{"compound": "K2MgZnF6", "space_group": "Fm-3m, No. 225", "method": "DFT (LDA)", "mean atomic volume [Å3/atom]": 12.5}